DFT results

At the HSE06 level, CsBe4As3 in P4/mmm (-1.5% uniaxial strain along [001]) shows an electron effective mass of 0.34 m_0.

According to r2SCAN+rVV10, Ta2Sn2S7Se in P3m1, trigonal (+3% shear deformation between [11-20] and [1-100]) has a ⟨dNN⟩ of 2.514 Å, a shortest Ta nearest-neighbour distance of 2.481 Å and a longest Ta–X distance (X = first-shell neighbor) of 2.619 Å.

According to r2SCAN, NaFeP in P4/nmm, tetragonal has a formation energy from the elements of -0.40 eV/atom.

Experiment gives unstrained TiSi (Pnma) a band gap of 0 eV (metallic, no gap). According to GW (G₀W₀@PBE), TiSi (titanium monosilicide) in Cmmm, orthorhombic (+1.5% [001] uniaxial strain, lateral dimensions fixed) has a theoretical VBM–CBM gap of 0.00 eV.

According to r2SCAN+rVV10, Mn6SiGeC2 in I-42m, tetragonal has a volume per atom of 11.4 Å³ per atom.

According to GFN1-xTB (tight binding), zinc-blende SiGe (uniaxial [001] strain of +2%) has a volume per atom of 23.3 Å³ per atom.

At the MACE-MPA-0 (machine-learned potential) level, TaCu2 in I4/mmm shows a VRH shear modulus G of 56.55 GPa, a Young's modulus (Voigt–Reuss–Hill average) of 150.9 GPa, a C11 of 200.0 GPa, a C12 of 120.5 GPa, a C13 of 129.7 GPa and a C33 of 204.5 GPa.

According to PBE0, NaCu2VSe4 in P-42m has a theoretical direct band gap of 2.607 eV.